OH-terminated amorphous SiO₂ (4.1 OH nm⁻²), reaction O-H* + MoO2Cl2 → O-MoO2Cl* + HCl at a full inhibitor layer of ethanol (bound by EtOH + OH* → C2H5O* + H2O; 3.4 per nm²), 1.45 nm² cell / ωB97M-V//r2SCAN+rVV10 (remark: not checked against measurements; one patch of a glass that a learned potential made; the slab has a lower form) / E_TS − E(separated reactants): 0.66 eV / reaction barrier from the adsorbed state: 1.28 eV / reaction energy from the separated reactants to the adsorbed products: 0.14 eV / reaction energy to the fully separated products, referenced to the separated reactants: -0.01 eV